Computed values

reaction Ru(cymene)(chd)* → Ru(chd)* + cymene* on Ru(0001) precovered with 5.0 O per nm², 1.59 nm² cell, chd: 1,3-cyclohexadiene, cymene: p-cymene by harmonic transition-state theory on rev-vdW-DF2 (remark: this method missed its lab check on clean surfaces' barriers; any barrier to entering the layer is left out; DFT didn't follow the whole path; may be too fast, as any rise to the separated fragments isn't counted) => log10 of the reaction probability per collision from the gas (300 °C, if the layer doesn't block it) -1.8
low-cristobalite SiO2(101) (single-silanol coverage: 4.9 nm⁻²), band of the symmetric W-F stretch of F bonded to W (one mode per cell) at the reacting site after the step O-SiMe3* + WF6 → O-WF5* + SiMe3F (earlier: SiMe3(NMe2) binds at O-H and loses NMe2 as HNMe2), cell area 1.6 nm² by rev-vdW-DF2 (remark: such values missed their lab check in r2SCAN+rVV10; the product may have lower forms; less sure, as it couples to atoms that were held) => harmonic wavenumber 701 cm-1
a-Si2N2O slab carrying 1.7 NH2, 3.4 OH and 3.4 NH per nm² of surface, etch step (*NH)(*O)Si(OH)2 + H2O(g) → (*O)Si(OH)3 + *NH2 (H2O breaking the Si-N back bond; once the site has reacted with 1 H2O), initial d(Si-O) = 1.62, 1.63, 1.66 Å and d(Si-N) = 1.71 Å at the reacting Si, 1.71 Å bond broken, cell area 1.18 nm² by RPBE//r²SCAN+rVV10 (remark: not checked against measurements; its edge-sharing tetrahedra may be unusually reactive; one patch of a glass that a learned potential made; one site of one small amorphous model; the surface is metastable, as it has a lower form) => reaction energy (from the separated reactants to the product) 1.41 eV
rhombohedral perovskite LAO, lithium in an interstitial position, atoms exchanged with reservoirs of the pure elements by r²SCAN with HSE06 band edges (remark: a lower state may be missing; not checked against measurements) => formation energy with Fermi level in mid gap 1.35 eV, most stable charge with Fermi level in mid gap 1 e